At the HSE06@PBE level, As$_2$O$_7$Sn$_2$ [P2$_1$/c] shows a computed smallest direct gap of 3.261 eV.

At the HSE06@PBE level, F$_{14}$GeSiTl$_6$ [Cmmm] shows a computed band gap of 4.66 eV.

When unstrained GaN (zincblende, F-43m) is measured, the band gap is 3.28 eV. According to r2SCAN meta-GGA, zinc blende gallium(III) nitride [F$\bar{4}$3m] (under biaxial strain of +2% in the (110) plane) has a computed band gap of 1.83 eV.

At the r2SCAN meta-GGA level, LiHgH2 [P4/mmm] (at 10 GPa) shows a density of states within about 0.2 eV of the Fermi level of 0.122 states/eV per atom.

According to DFT (PBE), CGaGeTa [P3m1] has a density of states within about 0.2 eV of the Fermi level of 0.368 states/eV per atom.

At the DFT (PBE) level, MgSi$_8$Ti$_{11}$ [P4/m] shows a lattice constant a of 6.709 Å, a lattice constant c of 6.862 Å, a density of 4.170 g/cm³, a mean distance to the nearest neighbour of 2.510 Å, a shortest distance from Si to its first shell of neighbours of 2.373 Å and a longest distance from Si to its first shell of neighbours of 2.693 Å.

According to DFT (PBEsol), Cu2BiGaO4 [P-3m1] has a lowest optical phonon at the zone centre (negative if imaginary) of 30.41 cm⁻¹.

According to DFT (PBE), a sheet of LaOBiS2 (+0.8% biaxial strain in its plane) has an energy relative to the unstrained cell of 1.192 meV/atom and a mean in-plane stress, positive in tension of 1.678 N/m.